We ran WC on SrZrIrAl (F-43m) and found that its minimum optical phonon frequency ω_min at the Γ point (imaginary modes negative) is 112.2 cm⁻¹.

We ran r2SCAN+D3(BJ) on C32H34N2O2S2 (No. 2) (external pressure of 1.5 GPa) and found that its minimum optical phonon frequency ω_min at the Γ point (imaginary modes negative) is 40.25 cm⁻¹.

When Nb3CoNi2Si3 (P3m1) is calculated with SevenNet-0 (machine-learned potential), the minimum optical phonon frequency ω_min at the Γ point (imaginary modes negative) is 35.57 cm⁻¹.

When NpIr2Si2 (No. 129) (under uniaxial strain of +2.25% in the [001] direction) is calculated with PBEsol (remark: not the ground state), the minimum optical phonon frequency ω_min at the Γ point (imaginary modes negative) is 57.90 cm⁻¹.

We ran PET-MAD-S 1.6 (machine-learned potential) on Sn6CuTe2 (No. 189) and found that its minimum optical phonon frequency ω_min at the Γ point (imaginary modes negative) is -56.63 cm⁻¹.

We ran PBEsol on TiTaFeIr (F-43m) and found that its minimum optical phonon frequency ω_min at the Γ point (imaginary modes negative) is 153.1 cm⁻¹.

We ran PET-OMat-S (machine-learned potential) on Pt9AuSn2 (No. 123) and found that its minimum optical phonon frequency ω_min at the Γ point (imaginary modes negative) is 39.67 cm⁻¹.

When RbScTe2 (No. 194) is calculated with PBEsol, the minimum optical phonon frequency ω_min at the Γ point (imaginary modes negative) is 32.74 cm⁻¹.

We ran MACE-MPA-0 (machine-learned potential) on WInO4 (No. 65) (remark: doubtful: it relaxed to a cell whose proportions differ from the given one's by over 8%) and found that its minimum optical phonon frequency ω_min at the Γ point (imaginary modes negative) is 105.2 cm⁻¹.

We ran SevenNet-0 (machine-learned potential) on WSn2 (No. 70) and found that its minimum optical phonon frequency ω_min at the Γ point (imaginary modes negative) is 29.82 cm⁻¹.

We ran PET-MAD-S 1.6 (machine-learned potential) on TlVN2 (Fd-3m) and found that its minimum optical phonon frequency ω_min at the Γ point (imaginary modes negative) is -214.5 cm⁻¹.

We ran SevenNet-0 (machine-learned potential) on TlCu2BiCl6 (No. 148) and found that its minimum optical phonon frequency ω_min at the Γ point (imaginary modes negative) is 20.87 cm⁻¹.

We ran PET-OMat-S (machine-learned potential) on Ta4ReWTiMn (No. 25) and found that its minimum optical phonon frequency ω_min at the Γ point (imaginary modes negative) is 56.74 cm⁻¹.

When Nb2MoCo (No. 123) is calculated with MACE-MPA-0 (machine-learned potential), the minimum optical phonon frequency ω_min at the Γ point (imaginary modes negative) is 99.99 cm⁻¹.

We ran SevenNet-0 (machine-learned potential) on Cr2Rh3Cu (No. 123) and found that its minimum optical phonon frequency ω_min at the Γ point (imaginary modes negative) is 80.90 cm⁻¹.

We ran SevenNet-l3i5 (machine-learned potential) on InGaAl2Sb4 (No. 160) and found that its minimum optical phonon frequency ω_min at the Γ point (imaginary modes negative) is 28.88 cm⁻¹.

We ran PBEsol on TaMoCr2C2 (No. 6) and found that its minimum optical phonon frequency ω_min at the Γ point (imaginary modes negative) is 139.3 cm⁻¹.

When Zr3PtNiZnAl3 (No. 174) is calculated with PBEsol, the minimum optical phonon frequency ω_min at the Γ point (imaginary modes negative) is 107.6 cm⁻¹.

When Na3PuO4 (Fmmm) (+3.6% biaxial strain in the (001) plane, other dimensions held) is calculated with PET-OMat-S (machine-learned potential), the minimum optical phonon frequency ω_min at the Γ point (imaginary modes negative) is 34.80 cm⁻¹.

When TaW2C2 (No. 166) is calculated with MACE-MPA-0 (machine-learned potential), the minimum optical phonon frequency ω_min at the Γ point (imaginary modes negative) is 70.27 cm⁻¹.

When SrPb4O5 (C2/m) is calculated with MACE-MPA-0 (machine-learned potential), the minimum optical phonon frequency ω_min at the Γ point (imaginary modes negative) is 22.31 cm⁻¹.

We ran PET-MAD-S 1.6 (machine-learned potential) on Ga5AlN3As3 (No. 8) and found that its minimum optical phonon frequency ω_min at the Γ point (imaginary modes negative) is 63.20 cm⁻¹.

We ran MACE-MPA-0 (machine-learned potential) on MnRu2Co3 (No. 12) and found that its minimum optical phonon frequency ω_min at the Γ point (imaginary modes negative) is 100.1 cm⁻¹.

When TiRhCu4 (F-43m) is calculated with SevenNet-l3i5 (machine-learned potential), the minimum optical phonon frequency ω_min at the Γ point (imaginary modes negative) is 84.67 cm⁻¹.

We ran PET-OMat-S (machine-learned potential) on ErRu2GaC (No. 63) and found that its minimum optical phonon frequency ω_min at the Γ point (imaginary modes negative) is 76.36 cm⁻¹.

When RhAgCuAl5 (No. 156) is calculated with MACE-MPA-0 (machine-learned potential), the minimum optical phonon frequency ω_min at the Γ point (imaginary modes negative) is 56.97 cm⁻¹.

We ran PET-OMAD-S+D3(BJ) (machine-learned potential) on monoclinic benzene (C6H6) (P21/c) (at 1.5 GPa) and found that its minimum optical phonon frequency ω_min at the Γ point (imaginary modes negative) is 60.56 cm⁻¹.

We ran PET-MAD-S 1.6 (machine-learned potential) on FrKNaBi (P-3m1) and found that its minimum optical phonon frequency ω_min at the Γ point (imaginary modes negative) is 23.70 cm⁻¹.

We ran PET-MAD-S 1.6 (machine-learned potential) on SnHgSe2 (No. 122) and found that its minimum optical phonon frequency ω_min at the Γ point (imaginary modes negative) is -37.33 cm⁻¹.

When Sc4Ni (I4/m) is calculated with PET-OMat-S (machine-learned potential), the minimum optical phonon frequency ω_min at the Γ point (imaginary modes negative) is 68.94 cm⁻¹.

When a sheet of CdSnSeTe (in-plane ε_xx = ε_yy = +1%) is calculated with r²SCAN, the minimum optical phonon frequency ω_min at the Γ point (imaginary modes negative) is 17.19 cm⁻¹.

We ran PBEsol on LaCdPSe (No. 166) and found that its minimum optical phonon frequency ω_min at the Γ point (imaginary modes negative) is 34.87 cm⁻¹.